DFT results

| Compound | Space group | System | measured | Theory | Remark | Result |
|---|---|---|---|---|---|---|
| V₂Si | I4/mcm, No. 140 | - | - | r2SCAN meta-GGA | - | shear modulus 119 GPa; Young's modulus 299 GPa |
| HoTaO4 | C2/c | - | - | HSE06 hybrid DFT | 4f levels left out | calculated band gap 5.7 eV |
| β′-molybdenum trioxide | - | - | MoO3 (orthorhombic, Pnma): density 4.69 g/cm³ | r2SCAN+U | - | density 4.47 g/cm³; energy above competing phases -37 meV/atom |
| In₂GeTe₄ | I4̄, No. 82 | (100) facet | - | r2SCAN meta-GGA | - | surface energy 0.2 J/m² |
| Mg32WPt16Sn15 | Fmm2 | - | - | r2SCAN meta-GGA | - | density 7.85 g/cm³; energy above competing phases 65 meV/atom; cohesive energy 3.71 eV/atom; states at Fermi level 0.25 per eV per atom |
| La₂Cu₂Ag | Cmmm, No. 65 | neutral vacancy on the Cu sublattice (V_Cu) | - | DFT-LDA | - | change of the net moment by a vacancy 0.00 μB |
| coesite (silica) | C2/c, No. 15 | - | - | r2SCAN meta-GGA | - | binding energy of a hydrogen-like donor 327.8 meV; orbital radius of a hydrogen-like donor 4.5 Å; static permittivity that screens a point charge 5.1 |
| Y2CoAl4Ge2 | I4/mmm | - | - | r2SCAN meta-GGA | - | shear modulus 73 GPa; Young's modulus 176 GPa |
| Sr₂Pd₃Sb₂As | Immm, No. 71 | - | - | r2SCAN meta-GGA | - | shear modulus 29 GPa; Young's modulus 78 GPa |
| orthorhombic lithium gallium selenide | - | - | - | r2SCAN+rVV10 | - | energy of formation -1.0 eV per atom |
| YCoAl₂ | Cmcm, No. 63 | - | - | phonons alone in r2SCAN, at 300 K | - | mean free path of electrons at 300 K in r2SCAN 4.0 nm |
| LiGaO₂ (lithium gallate) | Pna2₁, No. 33 | (100) facet | - | r2SCAN meta-GGA | - | semilocal ionisation energy 7.08 eV; semilocal electron affinity 3.10 eV |
| TmFe₃Si₂ | Pmmn, No. 59 | - | - | r2SCAN meta-GGA | - | mean energy of a set of vacancies 1.67 eV |
| Ga₄GeSb₂Te | I4̄, No. 82 | - | - | r2SCAN+rVV10 | - | net moment 0.0 μB per atom |
| HfSe₂S | P2₁/m, No. 11 | scheme: MBD-FI, parts: layers | - | HSE06+MBD-FI (on r2SCAN+rVV10's structures) | - | exfoliation energy in HSE06+MBD-FI 17.9 meV/Å² |
| Ca₃Fe₂Re₂O₁₂ | P1, No. 1 | - | - | r2SCAN+U | - | shear modulus 59 GPa; Young's modulus 153 GPa |
| CsCl-type LaIn | Pm3̄m, No. 221 | (110) facet | - | RPBE | on (110), next to La | barrier to splitting gaseous H2 in RPBE 0.034 eV; transition-state energy for splitting H2 in RPBE 0.03 eV |
| Ba₂Cu₂ZrSe₅ | C2/m, No. 12 | - | - | r2SCAN meta-GGA | - | density 5.86 g/cm³; energy above competing phases -11 meV/atom; cohesive energy 4.54 eV/atom |
| MgCdSi₂P₄ | I4̄, No. 82 | interstitial H atom (Hᵢ) | - | r2SCAN, against HSE06's band edges | - | defect's donor level, below the conduction-band bottom 0.54 eV; defect's deepest level, from the nearer band edge 0.54 eV; defect's acceptor level, above the valence-band top 1.57 eV; formation energy of interstitial H⁺ at the valence-band top 0.31 eV |
| In2Te5 | Cmcm | no spin | - | r2SCAN+rVV10 | - | density 6.40 g/cm³; cohesive energy 2.69 eV/atom; states at Fermi level 0.412 per eV per atom |
| HgCdSeS | R3m, No. 160 | neutral vacancy on the Se sublattice (V_Se) | - | r2SCAN+rVV10 | - | change of the net moment by a vacancy 0.00 μB |
| TaGe | Pnma, No. 62 | - | - | r2SCAN meta-GGA | - | bulk modulus 161 GPa |
| gamma-yttrium disilicate | - | (011) facet | - | r2SCAN meta-GGA | - | surface energy 1.3 J/m² |
| Ba₂YBiO₆ | R3̄, No. 148 | - | - | HSE06 hybrid DFT | - | calculated least direct gap 3.80 eV |